First-principles data

Within DFT-r2SCAN, orthorhombic Ba4TiRuO8 (Cmmm, #65) (-0.5% strain applied along the [010] axis) is found to have a magnetization M of 0.14 Bohr magnetons per atom.
Within optB88-vdW, trigonal LaIrCoO6 (P312, #149) (8 GPa) is found to have a magnetization M of 0.25 Bohr magnetons per atom.
Within MS-PBEl, tetragonal CaCrMnP2 (I-4m2, #119) is found to have a magnetization M of 0.71 Bohr magnetons per atom.
Within DFT-PBEsol, tetragonal Sc4WMn5 (P4/mmm, #123) (alternating spin-up and spin-down (100) planes) is found to have a magnetization M of 0.00 Bohr magnetons per atom.
MoMnIrGe (F-43m) was studied in DFT-PBEsol (remark: doubtful), where its magnetization M equals 0.53 Bohr magnetons per atom.
cubic UCo2 (Fd-3m, #227) was studied in DFT-PBEsol (remark: doubtful), where its magnetization M equals 0.20 Bohr magnetons per atom.
Within DFT-PBEsol, La2Co4SiGeN2 (Amm2) (spins alternating (010) planes) is found to have a magnetization M of 0.00 Bohr magnetons per atom.
monoclinic Co4Pd5Ni (P2/m, #10) was studied in BEEF-vdW, where its magnetization M equals 0.98 Bohr magnetons per atom.
tetragonal Cr5Rh (P4/mmm, #123) was studied in optB86b-vdW (remark: doubtful), where its magnetization M equals 0.45 Bohr magnetons per atom.
rhodochrosite (MnCO3) (R-3c, #167) was studied in LDA+U, where its magnetization M equals 0.00 Bohr magnetons per atom.
tetragonal Co8Ni (I4/mmm, #139) was studied in DFT-r2SCAN, where its magnetization M equals 1.72 Bohr magnetons per atom.
Within DFT-PBEsol, LaCo12B6 (R-3m) is found to have a magnetization M of 0.33 Bohr magnetons per atom. As measured, LaCo12B6 (R-3m) has a saturation moment per atom of 0.285 μB (5 K, at 5 T).
Within DFT-HSE06, monoclinic Ag2Sb2MnS6 (C2/m, #12) is found to have a magnetization M of 0.43 Bohr magnetons per atom.
monoclinic OsRuFe2P4 (Pm, #6) was studied in DFT-HSE06, where its magnetization M equals 0.16 Bohr magnetons per atom.
Within TASK, MnCo2Al (Fm-3m) (-1.5% biaxial strain in the (001) plane) is found to have a magnetization M of 1.24 Bohr magnetons per atom. In the lab, unstrained MnCo2Al (Fm-3m) shows a saturation moment per atom of 1.01 μB (bulk).
rhombohedral BiVCl6 (R-3, #148) (uniaxially strained by +2% along [0001], zero transverse strain) was studied in DFT-PBEsol, where its magnetization M equals 0.25 Bohr magnetons per atom.
Within vdW-DF2, trigonal FeCu3C6N6 (P-31m, #162) ((11-20) biaxial strain, ε = -1.5%) is found to have a magnetization M of 0.06 Bohr magnetons per atom.
Within LAK, Ti2AuAl (I4/mmm) (on the lattice of Hf2AuAl) is found to have a magnetization M of 0.49 Bohr magnetons per atom.
Within MGGAC, tetragonal HfZrIr2Co2In2 (P-4m2, #115) is found to have a magnetization M of 0.25 Bohr magnetons per atom.
Within DFT-PBEsol, V4Fe5Ge (P4/mmm) is found to have a magnetization M of 0.31 Bohr magnetons per atom.
Within DFT-r2SCAN, tetragonal MnPd5As (P4/mmm, #123) (parallel spins) is found to have a magnetization M of 0.65 Bohr magnetons per atom.
isoferroplatinum (FePt3) (7.5 GPa) was studied in DFT-r2SCAN (remark: not the ground state), where its magnetization M equals 1.16 Bohr magnetons per atom. Measurements on FePt3 (disordered fcc, Fm-3m) at ambient pressure find a saturation moment per atom of 1 μB (disordered by cold working, low temperature).
tetragonal Ir2CoNiAl4 (P4mm, #99) was studied in PBEsol+SOC, where its magnetization M equals 0.07 Bohr magnetons per atom.
trigonal Ta3Cr3C2N4 (P3m1, #156) was studied in HSE12s, where its magnetization M equals 0.63 Bohr magnetons per atom.
Within MS-B86bl, monoclinic Mg3Y4Fe2 (P2/m, #10) is found to have a magnetization M of 0.30 Bohr magnetons per atom.
Mn3Fe2Ni2 (Imm2) (at 10 GPa) was studied in DFT-HSE06, where its magnetization M equals 2.56 Bohr magnetons per atom.
Within MS2, trigonal BaCrV2O8 (P-3m1, #164) (cell parameters taken from BaMoV2O8) is found to have a magnetization M of 0.17 Bohr magnetons per atom.
Within DFT (LDA), Sc2Ni9Ga (P4/mmm) (+2.4% biaxial strain in the (001) plane, other dimensions held) is found to have a magnetization M of 0.06 Bohr magnetons per atom.
Within DFT-HSE06, monoclinic CrInTe4 (P2/m, #10) is found to have a magnetization M of 0.00 Bohr magnetons per atom.
Co4Ni3Ga (I4/mmm) (+1% biaxial strain in the (001) plane, other dimensions held) was studied in DFT-PBEsol, where its magnetization M equals 0.91 Bohr magnetons per atom.
Rh2Co3 (I4/mmm) was studied in DFT-r2SCAN, where its magnetization M equals 1.52 Bohr magnetons per atom.
Within DFT-PBEsol, cubic CmPt2 (Fd-3m, #227) (+0.5% strain applied along the [111] axis) is found to have a magnetization M of 2.31 Bohr magnetons per atom.